Calculated properties

Q: What does r²SCAN+U give for ordered Cs4.5K1.5FeW2O12 in P-3m1?
A: The shear modulus is 12 GPa and the E is 32 GPa.